Calculated properties

Within rev-vdW-DF2, solid Fe(C7H6N)(C5H5) (C7H6N has SMILES N#CC[c-]1cccc1) (molecular crystal, sp. gr. P21/c, Z(primitive) = 4) (remark: this method missed its lab check on differences between like compounds) is found to have a ΔE_ZPE (gas minus crystal) of -3.5 kJ/mol.

solid Fe(C10H12O)(CO)3 (C10H12O has SMILES CC(=O)C=CC1=CCCC=C1) (molecular crystal, space group P21/c, 4 formula units per primitive cell) was studied in rev-vdW-DF2 (remark: this method missed its lab check on differences between like compounds), where its ΔE_ZPE (gas minus crystal) equals -4.5 kJ/mol.